| compound | symmetry | system | theory | remark | result |
|---|---|---|---|---|---|
| orthorhombic hafnium oxide | No. 29 | (010) cleavage, polar orthorhombic structure, axes b < c < a, cut between atomic planes 0.71 Å apart, with O outermost on both sides | DFT-r2SCAN | not checked against measurements | ideal work of separation to form two surfaces relaxed with (1×1) periodicity 4.14 J m⁻²; unrelaxed cleavage energy (total for both faces) 5.86 J m⁻²; maximum traction under rigid separation 46.7 GPa; displacement jump at peak traction 0.45 Å; unrelaxed cleavage energy per broken bond 2.42 eV |
| hexagonal vanadium disilicide | No. 180 | (101̄1) cleavage, C40-type structure, cut along a corrugated surface whose sides mesh by 0.03 Å, Si terminating both sides | RPBE on rescaled r2SCAN geometries | not checked against measurements; may be of another magnetic state | ideal work of separation to form two surfaces relaxed with (1×1) periodicity 3.74 J m⁻² |
| cubic iridium | No. 225 | cleavage along a (100) plane decorated with H interstitials, 1 H per primitive in-plane unit cell (planar density 13.54 × 10¹⁴ cm⁻²), electrically neutral cell, fracture plane between layers originally 1.92 Å apart | RPBE on rescaled r2SCAN geometries | not checked against measurements | Griffith work of fracture after relaxation (both fracture surfaces together) 1.668 J m⁻² |
| Si | P63/mmc | cleavage on the (0001) plane, hexagonal-diamond structure, cut between atomic planes 2.37 Å apart | PBEsol on rescaled r2SCAN geometries | not checked against measurements; may depend on the slab's thickness | ideal work of separation to form two surfaces relaxed with (1×1) periodicity 3.35 J m⁻² |